Crystal, Symmetry, Theory, Remark, Result
KPt5, P6/mmm, DFT (r2SCAN), -, resistivity times mean free path along worst axis 12.2 ×10⁻¹⁶ Ω m²
Ca3Ga4O9, "Cmm2, no. 35", DFT (r2SCAN), -, electron density of states mass 0.38 m_e; effective density of conduction states at 300 K 5.9e+18 per cm³; distance to the next conduction band 1.46 eV; hole mass 5.9 m_e; hole density of states mass 6.1 m_e; effective density of valence states at 300 K 3.8e+20 per cm³
Cd2GeSiAs4, "I-4, no. 82", r²SCAN + spin-orbit coupling, -, valence split off energy 0.30 eV; valence spin splitting 7 meV; valence spin splitting coefficient α 0.33 eV Å; conduction spin splitting 0.00 meV
Ba2RhPt, "R3m, no. 160", r²SCAN+rVV10, -, states at Fermi level with spin-orbit coupling 0.31 per eV per atom
Ba2Ag4Ga3Ge, "P-4m2, no. 115", DFT (r2SCAN), "metallic, and in good metals electrons carry most of the heat", bulk over shear modulus 3.82; longitudinal sound speed 3.29 km/s; transverse sound speed 1.45 km/s; mean sound speed 1.63 km/s; Debye temperature 170 K; minimum lattice thermal conductivity 0.42 W/(m K)
Ca5SiO4(PO4)2, "P2_12_12_1, no. 19", DFT (r2SCAN), -, mean electron mass 0.59 m_e
TlHgPF6, "Cm, no. 8", r²SCAN+rVV10, -, electron mass (along b) 0.46 m_e; electron mass (at 2° from the normal to the bc plane) 0.50 m_e; electron mass (at 2° from c) 1.3 m_e
La2HTe2F, "P-6m2, no. 187", DFT (r2SCAN), -, mean Bader basin volume (La) 21.2 Å³; mean Bader basin volume (H) 9.6 Å³; mean Bader basin volume (Te) 39.0 Å³; mean Bader basin volume (F) 12.5 Å³
LaPdIn, "Pnma, no. 62", DFT (r2SCAN), -, plasma frequency 2.61 eV; rms Fermi velocity 3.53 ×10⁵ m/s; resistivity times mean free path 28.3 ×10⁻¹⁶ Ω m²; lowest plasma frequency 2.34 eV; highest plasma frequency 2.85 eV; resistivity times mean free path along best axis 25.0 ×10⁻¹⁶ Ω m²
CsSr2Cl5, "Immm, no. 71", r²SCAN+rVV10, -, distance to the next valence band 0.13 eV
CsCuZnS2, "Cmme, no. 67", r²SCAN+rVV10, -, electron mass (along b) 0.42 m_e; electron mass (along c) 0.44 m_e; electron mass (along a) 0.50 m_e
Pd15Ga4Bi, "P4/mmm, no. 123", DFT (r2SCAN), -, "electrons per atom (filled shells, Pd 4d) 9.3; band centre from the Fermi level (filled shells, Pd 4d) -2.69 eV; electrons per atom (filled shells, Ga 4s) 1.2; band centre from the Fermi level (filled shells, Ga 4s) -6.44 eV; electrons per atom (filled shells, Ga 4p) 1.9; band centre from the Fermi level (filled shells, Ga 4p) -3.82 eV"